Computed values

Within r2SCAN meta-GGA, In on the Sr site (In_Sr) in tetragonal strontium titanate (substitution level 1/8) (remark: doubtful: the cell's symmetry or starting geometry may have kept it from a lower structure) is found to have a length of lattice vector a of 5.504 Å, a c-axis length of 7.793 Å, an avg. dopant–NN distance (12 neighbors) of 2.700 Å and a relative change in volume per atom of -0.957 %. Within r2SCAN meta-GGA, Pt2Cu3 (Pm) is found to have a length of lattice vector a of 6.440 Å, a cell parameter along the b axis of 2.705 Å and a c-axis length of 7.798 Å.